DFT results

At the transition-state theory on optB88-vdW//r²SCAN+rVV10 level, tetrakis(dimethylamido)hafnium adsorbed on a full inhibitor layer of octylphosphonic acid (bound by OctPO3H2 → PC8H18O3* + ½ H2; 5.4 per nm²) on bare Cu(111) (1.48 nm² cell, gas at 10 Pa) (remark: not checked against measurements; with estimated vibrations) shows a log10(equilibrium coverage) of the molecularly adsorbed species at 250 °C, as a fraction of sites and with reactions neglected of -8.9.
According to transition-state theory on r²SCAN+rVV10, bis(cyclopentadienyl)ruthenium adsorbed on β-Si3N4(0001) with 6.0 Cl and 6.0 NH per nm² (1.50 nm² cell) (remark: not checked against measurements) has an E_a(molecular desorption, 250 °C) in the Arrhenius rate law of 0.33 eV, a log10 of the pre-exponential factor for molecular desorption in s⁻¹ at 250 °C of 16.2, a log10 k_des (k_des in s⁻¹) for desorption of the intact molecule at 150 °C of 12.2 and a log10 k_des (k_des in s⁻¹) for desorption of the intact molecule at 250 °C of 13.0.
At the r²SCAN+rVV10 level, Mo(CO)6 adsorbed on a full inhibitor layer of benzotriazole (bound by benzotriazole → C6H4N3* + ½ H2; 5.0 per nm²) on bare TiN(100) (1.78 nm² cell) (remark: not checked against measurements) shows a molecular ΔE_ads (negative for binding) of -0.39 eV.
At the rev-vdW-DF2//r²SCAN+rVV10 level, the reaction O-H* + MoCp2H2 → O-MoH(C5H5)2* + H2 (MoCp2H2 = bis(cyclopentadienyl)dihydridomolybdenum) on amorphous HfO2 with 6.7×10¹⁴ OH/cm² (lateral cell area: 1.19 nm²) (remark: not checked against measurements; one patch of a glass that a learned potential made) shows a reaction energy from the separated reactants to the adsorbed products of -0.02 eV, an overall reaction energy, separated reactants to separated products of 0.03 eV, an E(separated products) − E(separated reactants), with the surface annealed of -0.14 eV and a desorption energy of the gaseous by-product of 0.04 eV.
At the transition-state theory on rev-vdW-DF2//r²SCAN+rVV10 level, the reaction O-H* + Mn(iPr-amd)2 → O-Mn(iPr-amd)* + HiPr-amd (Mn(iPr-amd)2 = bis(N,N'-diisopropylacetamidinato)manganese) on amorphous SiO2 with 4.1×10¹⁴ OH/cm² (supercell area 1.45 nm², p_gas = 10 Pa) (remark: this method missed its lab check on sticking probabilities; an upper limit; no saddle was found; one patch of a glass that a learned potential made; the slab has a lower form) shows a lg(r_net / s⁻¹) per site, competing pathways excluded, T = 150 °C of 4.1, a lg(r_net / s⁻¹) per site, competing pathways excluded, T = 250 °C of 4.1, a lg(r_net / s⁻¹) per site, competing pathways excluded, T = 350 °C of 4.1 and a lg(r_net / s⁻¹) per site, competing pathways excluded, T = 450 °C of 4.0.
According to transition-state theory on rev-vdW-DF2//r²SCAN+rVV10, the reaction Mo(cht)(CO)3 → C10H7MoO3* + H* (by C-H scission; Mo(cht)(CO)3 = tricarbonyl(cycloheptatriene)molybdenum) at a full inhibitor layer of butanal (bound by butanal → C4H7O* + ½ H2; 4.0 per nm²) on bare W(110) surface (supercell area 1.48 nm², p_gas = 10 Pa) (remark: not checked against measurements; with estimated vibrations) has a log10 of the rate constant from the adsorbed state in s⁻¹ at 250 °C of -13.6.
At the rev-vdW-DF2//r²SCAN+rVV10 level, the reaction MoCl5 → MoCl4* + Cl* at a full inhibitor layer of phenylphosphonic acid (bound by PhPO3H2 + OH* → PC6H6O3* + H2O; 3.6 per nm²), less one molecule per cell, on amorphous Al2O3 with 7.2×10¹⁴ OH/cm² (lateral cell area: 1.11 nm²) (remark: not checked against measurements; an unconfirmed saddle; one patch of a glass that a learned potential made; the reference layer relaxed to a lower form; the slab has a lower form) shows an E_TS − E(separated reactants) of 1.10 eV, an activation barrier from the adsorbed state of 1.95 eV and a change in transition-state energy on inhibition, inhibited minus uninhibited, most favourable site on each surface of 2.51 eV.
According to transition-state theory on optB88-vdW//r²SCAN+rVV10, MoO2Cl2 adsorbed on a full inhibitor layer of ethanol (bound by EtOH + OH* → C2H5O* + H2O; 3.4 per nm²) on amorphous MoO3 with 4.1 OH per nm² (a model of molybdenum's native oxide) (1.46 nm² cell, gas at 10 Pa) (remark: not checked against measurements; one patch of a glass that a learned potential made; with estimated vibrations) has a log10(equilibrium coverage) of the molecularly adsorbed species at 400 °C, as a fraction of sites and with reactions neglected of -7.8.
At the r²SCAN+rVV10 level, the reaction Hf(NMe2)4 → Hf(NMe2)3* + NMe2* (Hf(NMe2)4 = tetrakis(dimethylamido)hafnium) at a full inhibitor layer of phenol (bound by phenol → C6H5O* + ½ H2; 2.5 per nm²), less one molecule per cell, on bare Ru(0001) (1.57 nm² cell) (remark: the inhibitors move aside, over an unknown barrier) shows a TS bond length of the reacting Hf–N pair of 3.15 Å, a TS bond length of the reacting Hf–Ru pair of 3.49 Å and a TS bond length of the reacting N–Ru pair of 2.65 Å.
At the transition-state theory on HSE06-D3(BJ)//r²SCAN+rVV10 level, the reaction Ru(C6H6)* + H2 → Ru(H2)* + C6H6 (with the co-reactant's H-H bond parted) on hydroxylated monoclinic ZrO2(-111), with 4.5 bridging OH per nm², carrying the product of Ru(C6H6)(chd) → Ru(C6H6)* + chd (supercell area 1.33 nm², p_gas = 10 Pa) (remark: not checked against measurements; a lower path may exist; the adsorbed product is no minimum) shows a lg(r_net / s⁻¹) per site, competing pathways excluded, T = 150 °C of -9.7, a lg(r_net / s⁻¹) per site, competing pathways excluded, T = 250 °C of -6.7, a lg(r_net / s⁻¹) per site, competing pathways excluded, T = 350 °C of -4.6 and a lg(r_net / s⁻¹) per site, competing pathways excluded, T = 450 °C of -3.2.
At the transition-state theory on r²SCAN+rVV10 level, tricarbonyl(2,3-dimethylbutadiene)ruthenium adsorbed on Si(100)-2×1 fully covered by H–Si–Si–NH2 dimers with the same orientation along the row (lateral cell area: 1.18 nm²) (remark: not checked against measurements) shows an E_a(molecular desorption, 250 °C) in the Arrhenius rate law of 0.51 eV, a log10 of the pre-exponential factor for molecular desorption in s⁻¹ at 250 °C of 17.8, a log10 k_des (k_des in s⁻¹) for desorption of the intact molecule at 150 °C of 11.7 and a log10 k_des (k_des in s⁻¹) for desorption of the intact molecule at 250 °C of 12.9.
At the transition-state theory on optB88-vdW//r²SCAN+rVV10 level, the reaction [C4H9S]* + MoCp2H2 → H* + [C4H9S]MoH(C5H5)2 (MoCp2H2 = bis(cyclopentadienyl)dihydridomolybdenum) at a full inhibitor layer of butanethiol (bound by BuSH → C4H9S* + ½ H2; 5.9 per nm²) on bare Mo(110) surface (supercell area 1.54 nm², p_gas = 10 Pa) (remark: not checked against measurements; a higher saddle may lie on the way; from a constrained structure, not a true saddle; the top may be a constrained point on the way into the layer; with estimated vibrations) shows a log10 of the rate constant from the adsorbed state in s⁻¹ at 250 °C of -37.2.
At the transition-state theory on optB88-vdW//r²SCAN+rVV10 (no better than guessing on published processes) level, the initial uptake of MoOCl4 with no inhibitor on bare Mo(110) versus amorphous HfO2 with 6.7 OH per nm² (precursor at 10 Pa) (remark: r2SCAN+rVV10 missed its lab check on sticking probabilities; first steps on ideal surfaces, not a film's selectivity; one patch of a glass that a learned potential made; the limits are for a further step that takes 1 s or no time; this approach missed its lab check on selectivity; uptake on HfO2 may be too low; uptake on Mo(110) may be too high) shows a lower limit of log_10[R_uptake(Mo(110))/R_uptake(HfO2)] at 550 °C of 2.2 and an upper limit of log10(R_Mo(110)/R_HfO2) for uptake at 550 °C of 4.4.